First-principles data

Q: What does PBEsol ΔSCF on r2SCAN+rVV10 geometries give for a C atom (in C8H8O2Ru; bonded to O and Ru, and to 3 Mo of the surface) of reacted tricarbonyl(1,3-cyclohexadiene)ruthenium (split into C8H8O2Ru (on Mo and O) and CO (on Mo)) on half-monolayer (2×1) phase of O in triply coordinated sites on Mo(110) (surface concentration Γ = 0.89 nm⁻²) (remark: not checked against measurements; other products may be lower)?
A: The core-level C 1s binding-energy shift (relative to C bonded to O and Ru in gaseous Ru(chd)(CO)3, after adding the adsorbate-free surface's work function) is -2.45 eV.

Task: estimate the HSE06 on r2SCAN+rVV10 geometries result for a parallel bilayer of SnS2 on H-MoTe2 in AbA BcA stacking (stacking written from the bottom layer up, anion sites capitalized, lattice mismatch fully accommodated by strain) (remark: not checked against measurements).
Answer: vacuum-aligned VBM at K (upper-side vacuum) -5.402 eV, layer 1 contribution to the VBM (layers counted from the bottom) 100 %, layer 2 contribution to the VBM (layers counted from the bottom) 0.00 %, CBM at M vs. vacuum (top surface) -4.807 eV, CBM weight on layer 1 from the bottom 6 % and CBM weight on layer 2 from the bottom 94 %